Simulation summary

We ran r²SCAN on YSn (Pnma) and found that its absorption of a small sphere in water (400 to 700 nm) is 13 μm²/μm³ and its absorption of a small sphere in water (700 to 1350 nm) is 7.2 μm²/μm³.
When BeTl3F5 (I4/mcm) is calculated with r²SCAN, the volume is 17 Å³/atom.
We ran r²SCAN shifted to the HSE06 gap on NbNpTlO6 (P-31c) and found that its refractive index at long wavelengths is 2.14, its electronic permittivity is 4.60, its refractive index at 589 nm is 2.24, its birefringence at long wavelengths is 0.210, its birefringence at 589 nm is 0.241 and its Abbe number is 15.
We ran r²SCAN on Rh6MgSiAs3 (P-6m2) (remark: metallic, and in good metals electrons carry most of the heat) and found that its bulk over shear modulus is 2.99, its longitudinal sound speed is 5.62 km/s, its transverse sound speed is 2.70 km/s, its mean sound speed is 3.04 km/s, its Debye temperature is 368 K and its minimum lattice thermal conductivity is 1.0 W/(m K).
When AlY7 (Fm-3m) is calculated with r²SCAN, the absorption of a small sphere in water (400 to 700 nm) is 25 μm²/μm³ and the absorption of a small sphere in water (700 to 1350 nm) is 5.0 μm²/μm³.
When Ag4Au2In (C2/m) is calculated with r²SCAN, the nearest neighbours (Au–In) is 2.69 Å and the nearest neighbours (Ag–Ag) is 2.74 Å.
When Sn2Pd4LaCa (P-6m2) is calculated with r²SCAN, the electrons per atom (filled shells, La 5d) is 2.0, the band centre from the Fermi level (filled shells, La 5d) is -2.54 eV, the electrons per atom (filled shells, La 4f) is 0.2, the band centre from the Fermi level (filled shells, La 4f) is -2.25 eV, the electrons per atom (filled shells, Pd 4d) is 9.4 and the band centre from the Fermi level (filled shells, Pd 4d) is -3.13 eV.
We ran r²SCAN+U on LaAg2CuF8 (P-1) and found that its states at the Fermi level per eV per atom of its element (Ag 4d) is 1.63, its states at the Fermi level per eV per atom of its element (La 5d) is 0.027, its states at the Fermi level per eV per atom of its element (La 4f) is 0.012, its states at the Fermi level per eV per atom of its element (Cu 3d) is 0.029 and its states at the Fermi level per eV per atom of its element (F 2p) is 0.17.
When Ni3Ir (C2/m) is calculated with r²SCAN, the colour CIELAB (L*) is 86, the colour CIELAB (a*) is 2, the colour CIELAB (b*) is -1 and the colour CIELAB (C*) is 2.
When V2P3O12 (P-1) is calculated with r²SCAN+U, the electron density of states mass is 8.3 m_e, the effective density of conduction states at 300 K is 5.9e+20 per cm³, the distance to the next conduction band of its spin is 0.00 eV, the distance to the conduction bottom of the other spin is 0.09 eV, the hole mass is 27 m_e and the hole density of states mass is 9.9 m_e.
When LaTh3N4 (Cmmm) is calculated with r²SCAN, the colour CIELAB (L*) is 57, the colour CIELAB (a*) is 37, the colour CIELAB (b*) is 33 and the colour CIELAB (C*) is 50.
When MoCr2Pt8 (C2/m) is calculated with r²SCAN, the mean Bader charge (Mo) is 1.30 e, the mean Bader charge (Cr) is 1.10 e and the mean Bader charge (Pt) is -0.44 e.
We ran r²SCAN on Sn4InBa (Immm) and found that its electrons per atom (filled shells, Ba 5p) is 6.0, its band centre from the Fermi level (filled shells, Ba 5p) is -13.88 eV, its electrons per atom (filled shells, In 5s) is 1.5, its band centre from the Fermi level (filled shells, In 5s) is -4.56 eV, its electrons per atom (filled shells, In 5p) is 1.7 and its band centre from the Fermi level (filled shells, In 5p) is -3.72 eV.
We ran r²SCAN+U+rVV10 on Fe2TlBr8 (C2/m) and found that its elastic constant (C46) is -1.3 GPa.
When Li5BSe4 (Pmmn) is calculated with HSE06, the calculated band gap is 3.6 eV.
We ran r²SCAN on Ga2MoV3C2 (P3m1) and found that its nearest neighbours (V–C) is 2.01 Å, its nearest neighbours (Mo–C) is 2.11 Å and its nearest neighbours (V–Ga) is 2.69 Å.